Computed values

Ti replacing Al at the coincidence heterointerface of Al3Sc(111) and the N-terminated (0001) face of WC-prototype TaN (one solute atom per 0.87 nm², matched at 1:4 surface cells, rotated by 0°, TaN strained by -1.6% and -1.6%) was studied in r²SCAN (remark: not checked against measurements; an idealized interface, with no sites tried inside the TaN; a lower, rearranged form isn't counted; may not be fully relaxed; the conductor would break within itself first; the fracture surfaces are metastable), where its energy change on moving a substitutional solute atom from bulk Al3Sc to the TaN fracture surface equals -3.78 eV.